First-principles data

formation of cyclo[CH(SiH)CHCHCHCH]* and H* from cyclo[CH(SiH$_2$)CHCHCHCH]* on the Ti$_5$Si$_3$(0001) facet with Si/Ti termination by r²SCAN+rVV10//rev-vdW-DF2 (remark: not checked against measurements; run without spin, with rev-vdW-DF2's change with spin added; the program warned about an electronic state) => energy change of the surface reaction, each species adsorbed on its own -0.80 eV
CH$_2$NH$_2$(ads) → CHNH$_2$(ads) + H(ads) on Al-terminated Ni$_2$Al$_3$(10$\bar{1}$1) by rev-vdW-DF2 (remark: not checked against measurements) => energy change of the surface reaction, each species adsorbed on its own 0.39 eV
CH$_3$C(CH$_3$)O* + O* → CH$_3$C(CH$_2$)O* + OH* step on the (110) surface of W by r²SCAN+rVV10//rev-vdW-DF2 (remark: not checked against measurements) => energy change of the surface reaction, each species adsorbed on its own 0.53 eV
amorphous Si$_{44}$O$_{66}$ cell representing SiOₓ at x = 1.5, reaction Si-Si + HCl → Si-Cl + H-Si of one molecule with one Si-Si bond, mean over 3 typical bonds by r²SCAN on r²SCAN+rVV10 geometries (remark: the same calculation in r2SCAN+rVV10 missed its lab check on reaction energies; the glass is a bond-switching model; many such bonds gave no path) => energy of reaction from the separated gas molecule and glass, negative when energetically favored 0.16 eV
ZrCl$_4$* + SiCl$_3$* → ZrCl$_3$* + SiCl$_4$* over Si-terminated ZrSi$_2$(021), with the axes ordered c < a < b by optB88-vdW//rev-vdW-DF2 (remark: this method puts whole depositions too far uphill) => energy change of the surface reaction, each species adsorbed on its own 0.98 eV
clean In$_{0.5}$Ga$_{0.5}$As(110) surface, etch step *Ga + *AsH2 + HBr(g) → *Ga-Br + AsH3(g) (HBr turning AsH2 into AsH3, with its Br going to Ga; once the site has reacted with 2 HBr), 1.46 nm² cell by rev-vdW-DF2//r²SCAN+rVV10 (remark: not checked against measurements; other bonds change too; the alloy is an ordered stand-in) => reaction energy E$_{rxn}$ (separated reactants to separated products, best of the sites sampled) -0.91 eV
the reaction O2* → 2 O* on Rh(211) precovered with 7.5 O per nm², 1.07 nm² cell by RPBE//rev-vdW-DF2 (remark: not checked against measurements; an adsorbed state may be short-lived) => energy change of the surface reaction, each species adsorbed on its own -1.16 eV
MgF$_2$ (110), ligand transfer F* + Al(CH3)3 → CH3* + AlF(CH3)2, which hands CH3 to a top Mg atom (originally bonded to 5 F; already with 1 CH3 in place of as many F), 1.58 nm² cell by ωB97M-V//r²SCAN+rVV10 (remark: not checked against measurements; a state may be metastable) => reaction energy with the surface in its lowest-energy configuration found, separated reactants to separated products 1.42 eV
amorphous GeSe, reaction Ge-Se + CH3OH → Ge-OCH3 + H-Se of one molecule with one Ge-Se bond, at one 2.41 Å bond picked for a low transition state and for a low product, with the attacked Ge bonded to 1 Se and 3 Ge, and the leaving Se to 2 Ge at an angle of 113° to the bond by rev-vdW-DF2 on r²SCAN+rVV10 geometries (remark: the same calculation in r2SCAN+rVV10 missed its lab check on reaction energies; a learned potential made the glass; the attacked bond doesn't fully break) => energy of reaction from the separated gas molecule and glass, negative when energetically favored 0.30 eV
reaction Zr(CH3)CpCl2* + H* → ZrCpCl2* + CH4* on Al-terminated D023-ZrAl3(110) by optB88-vdW//rev-vdW-DF2 (remark: this method puts whole depositions too far uphill) => energy change of the surface reaction, each species adsorbed on its own -0.59 eV
reaction SiH$_2$I$_2$* → SiHI$_2$* + H* on Si-terminated NiSi$_2$(111) precovered with 5.2 CH$_2$CHCH$_2$ per nm², 1.15 nm² cell by r²SCAN+rVV10//rev-vdW-DF2 (remark: not checked against measurements; the surface itself rearranges; the layer rearranges into a higher form than its reference, and a lower one may exist; the layer has a lower arrangement that the search missed; the search may have missed a lower arrangement of the layer) => energy change of the surface reaction, each species adsorbed on its own -0.11 eV
the reaction SiH2CH3* → SiHCH3* + H* on Mo/Si-terminated tetragonal MoSi2(110) by RPBE//rev-vdW-DF2 (remark: not checked against measurements) => energy change of the surface reaction, each species adsorbed on its own -0.26 eV
amorphous Zr2Al2O7, reaction Al-O + HCl → Al-Cl + H-O of one molecule with one Al-O bond, at one 2.08 Å bond picked as typical, with the attacked Al bonded to 5 O, and the leaving O to 2 Al and 2 Zr at angles of 91°, 94° and 109° to the bond by rev-vdW-DF2 on r²SCAN+rVV10 geometries (remark: the same calculation in r2SCAN+rVV10 missed its lab check on reaction energies; a learned potential made the glass; other bonds change too; the search is unsure in glasses with a metal; the molecule falls apart with no barrier) => energy of reaction from the separated gas molecule and glass, negative when energetically favored 1.99 eV
RuO* → Ru* + O* on the Al,Ru-terminated (110) face of RuAl by rev-vdW-DF2 (remark: this method puts whole depositions too far uphill) => energy change of the surface reaction, each species adsorbed on its own -0.54 eV
reaction cyclo[CCHCHCHCHCHCHCH]* → CHCHCHCHCHCCHCH* on Al/Cu-terminated η2-CuAl(001) (axes b < c < a) by rev-vdW-DF2 (remark: not checked against measurements) => energy change of the surface reaction, each species adsorbed on its own 0.13 eV
the reaction Pt(cyclo[CCHCHCHCH])* → Pt* + cyclo[CCHCHCHCH]* on Pt(111) by rev-vdW-DF2 (remark: this method puts whole depositions too far uphill; an adsorbate's ring lies on the surface, and has nearly left its metal) => energy change of the surface reaction, each species adsorbed on its own 0.63 eV
the reaction CH2CH* → CH2C* + H* on Al/Cu-terminated θ-CuAl2(101) by rev-vdW-DF2 (remark: not checked against measurements; the surface itself rearranges) => energy change of the surface reaction, each species adsorbed on its own 0.53 eV
glassy Ta$_2$O$_5$, reaction Ta-O + CH3OH → Ta-OCH3 + H-O of one molecule with one Ta-O bond, lowest found in a search over such bonds by r²SCAN on r²SCAN+rVV10 geometries (remark: the same calculation in r2SCAN+rVV10 missed its lab check on reaction energies; a learned potential made the glass; the search is unsure in glasses with a metal; the attacked bond doesn't fully break) => energy of reaction from the separated gas molecule and glass, negative when energetically favored -0.26 eV
clean InAs(110), etch step (*AsF)(*F)2InF → the surface without it + InF3(g) (InF3 leaving; once the site has reacted with 3 F2), 1.57 nm² cell by ωB97M-V//r²SCAN+rVV10 (remark: not checked against measurements) => ΔE$_{rxn}$ (to separated products) 2.12 eV, energy of the desorbed gaseous product relative to its adsorbed state 2.12 eV
fluorinated α-Al$_2$O$_3$(0001) with 15.3 F/nm², ligand transfer F* + GaCl3 → Cl* + GaFCl2, which hands Cl to a top Al atom (originally bonded to 3 O and 3 F), 1.37 nm² cell by ωB97M-V//r²SCAN+rVV10 (remark: not checked against measurements; a surface atom is also pulled from its site; the product has a lower form) => overall reaction energy, separated reactants to separated products 3.11 eV, energy of the desorbed gaseous product relative to its adsorbed state 1.59 eV
α-cristobalite SiO$_2$ cut along the (101) plane and hydroxylated to 4.9 Q³ Si–OH groups per nm², etch step (*O)3Si(CH3) + Cl(g) → (*O)3Si(CH2•) + HCl(g) (Cl• taking H), 1.63 nm² cell by rev-vdW-DF2//r²SCAN+rVV10 (remark: not checked against measurements; the product is barely a minimum; without the halogen atom's spin-orbit coupling) => energy change on forming the adsorbed products from the separated reactants -0.31 eV
H-terminated Ge(111) (one H per surface Ge atom), etch step (*Ge)GeH3 → *GeH + GeH2(g) (GeH2 leaving; once the site has reacted with 2 H2), 1.25 nm² cell by HSE06-D3(BJ)//r²SCAN+rVV10 with a CCSD(T) cluster correction (remark: r2SCAN+rVV10 missed its lab check on desorption; may include the relief of strain in an etched pit) => reaction energy ΔE with the products at infinite separation 1.86 eV
the reaction Ta(CH3)(NH3)Cl2* → Ta(NH3)Cl2* + CH3* on N-terminated ε-TaN(10-11) by rev-vdW-DF2 (remark: this method puts whole depositions too far uphill) => energy change of the surface reaction, each species adsorbed on its own -0.26 eV
reaction HfCp2Cl2* + SiCl3* → HfCp2Cl* + SiCl4* on Si-terminated HfSi(210) (axes b < c < a) by optB88-vdW//rev-vdW-DF2 (remark: this method puts whole depositions too far uphill) => energy change of the surface reaction, each species adsorbed on its own 2.39 eV